Crystal  Symmetry  Method  Elastic shear modulus [GPa]  Modulus of elasticity [GPa]
CsTh$_{6}$Al$_{9}$Si$_{7}$As$_{2}$  No. 187  r²SCAN  40  103